Simulation summary

Al segregated at the Σ5 (210)[001] symmetric tilt grain boundary in bcc Mo, solute replacing Mo at 2.4 Å from the GB plane, coverage of 1 atom per 0.89 nm² by r²SCAN (remark: this method missed its lab check) -> ΔE_seg (bulk Mo substitutional reference, negative = exothermic segregation) -0.15 eV